Computed values

Pd₃Pt₄Zn (C2/m) by r2SCAN → permittivity at 633 nm (ε1) -16, permittivity at 633 nm (ε2) 19